Computed values

| compound | space group | case | functional | result |
|---|---|---|---|---|
| CdFO2Sb | #11 | +2% strain applied along the [010] axis | rev-vdW-DF2 | hole eff. mass (directional harmonic avg.) 1.013 mₑ; elastic strain energy 1.814 meV per atom; stress along the uniaxial loading direction (positive for tension) 1.868 GPa |
| AlIn2Se2Te | #8 | -3% (001) biaxial strain, out-of-plane dimension fixed | rev-vdW-DF2 | hole eff. mass (directional harmonic avg.) 0.243 mₑ; elastic strain energy 15.53 meV per atom; avg. in-plane stress (+ = tension) -2.895 GPa |
| AsLuOV | #51 | - | r²SCAN | hole eff. mass (directional harmonic avg.) 1.226 mₑ; max. atomic spin moment m_s 2.087 μ_B |
| CaP2SnSr | #36 | - | r²SCAN | hole eff. mass (directional harmonic avg.) 0.742 mₑ |